With optB88-vdW//rev-vdW-DF2, we obtain for the reaction ring-C6* → chain-C6* on Si-terminated C54-TiSi2(111) (chain-C6: a chain of bare carbon atoms, ring-C6: a ring of bare carbon atoms) (remark: the same calculation in rev-vdW-DF2 missed its lab check; the surface itself rearranges) an ETS − EIS, with the adsorbed reactant as initial state of 1.11 eV.

Calculations on the reaction CH2NH* → CH2* + NH* on Ru(10-15) with rev-vdW-DF2 (remark: this method missed its lab check) yield an ETS − EIS, with the adsorbed reactant as initial state of 1.23 eV and a saddle-point energy with respect to the gaseous reactant of -1.13 eV.

Calculations on the reaction Al(C2H5)(MeCp)* → Al(MeCp)* + C2H5* on Al/Sc-terminated Al3Sc(111) with rev-vdW-DF2 (remark: this method missed its lab check) yield an ETS − EIS, with the adsorbed reactant as initial state of 0.60 eV.

With RPBE//rev-vdW-DF2, we obtain for the loss of one H atom from adsorbed CH3CH2CH to the Ir(211) surface, leaving CH3CH2C* and H* an ETS − EIS, with the adsorbed reactant as initial state of 0.36 eV.

Calculations on dissociation of adsorbed AlH2I into AlH2* and I* on Al-terminated Al3Ta(110) with RPBE//rev-vdW-DF2 yield an ETS − EIS, with the adsorbed reactant as initial state of 0.54 eV and a saddle-point energy with respect to the gaseous reactant of -1.17 eV.

With optB88-vdW//rev-vdW-DF2, we obtain for the dissociation of adsorbed CH3CC into adsorbed CH2CC and H on Mo/N-terminated β-Mo2N(001) (remark: the same calculation in rev-vdW-DF2 missed its lab check) an ETS − EIS, with the adsorbed reactant as initial state of 0.44 eV.

Calculations on the reaction AlHI2* → AlI2* + H* on Al/Ni-terminated NiAl(110) with r2SCAN+rVV10//rev-vdW-DF2 (remark: the same calculation in rev-vdW-DF2 missed its lab check) yield an ETS − EIS, with the adsorbed reactant as initial state of 0.07 eV and a saddle-point energy with respect to the gaseous reactant of -2.43 eV.

With rev-vdW-DF2, we obtain for the reaction CHCO* → CHC* + O* on Mo(111) (remark: this method missed its lab check) an ETS − EIS, with the adsorbed reactant as initial state of 0.76 eV.

With rev-vdW-DF2, we obtain for the reaction SiHF* → SiH* + F* on W(110) (remark: this method missed its lab check) an ETS − EIS, with the adsorbed reactant as initial state of 0.81 eV.

Calculations on dissociation of adsorbed Al(C2H5)2F into Al(C2H5)2* and F* on Al-terminated RuAl(100) with r2SCAN+rVV10//rev-vdW-DF2 (remark: the same calculation in rev-vdW-DF2 missed its lab check) yield an ETS − EIS, with the adsorbed reactant as initial state of 1.20 eV and a saddle-point energy with respect to the gaseous reactant of -1.16 eV.

With r2SCAN+rVV10//rev-vdW-DF2, we obtain for the loss of one H atom from adsorbed CH3C(N)NC(CH2)CHO to the Cu(111) surface, leaving CH3C(N)NC(CH2)CO* and H* (remark: the same calculation in rev-vdW-DF2 missed its lab check) an ETS − EIS, with the adsorbed reactant as initial state of 1.04 eV.

With rev-vdW-DF2, we obtain for the dissociation step *Ti(NH2)Br → *TiBr + *NH2 on the (100) facet of TiN terminated by both N and Ti (remark: this method missed its lab check) an ETS − EIS, with the adsorbed reactant as initial state of 1.95 eV.

With rev-vdW-DF2, we obtain for the reaction Cu(Cp)* → Cu(cyclo[CCHCHCHCH])* + H* on Al-terminated θ-CuAl2(001) (remark: this method missed its lab check) an ETS − EIS, with the adsorbed reactant as initial state of 1.37 eV.

With rev-vdW-DF2, we obtain for the dissociation of Rh(CH3C(CH2)CH3)F5* into RhF5* and CH3C(CH2)CH3* on Al/Rh-terminated RhAl(110) (remark: this method missed its lab check; only an estimate, as no saddle converged) an ETS − EIS, with the adsorbed reactant as initial state of 0.37 eV.

Calculations on breakdown of CHC already adsorbed on rhodium (111) into CH* and adsorbed C with r2SCAN+rVV10//rev-vdW-DF2 (remark: the same calculation in rev-vdW-DF2 missed its lab check; the slab's lower magnetic state isn't used) yield an ETS − EIS, with the adsorbed reactant as initial state of 0.85 eV.

With RPBE//rev-vdW-DF2, we obtain for the elementary step CH2CHCH2* → CH2CCH2* + H* on the Si-terminated (011) surface of IrSi (axes b < a < c) an ETS − EIS, with the adsorbed reactant as initial state of 1.41 eV.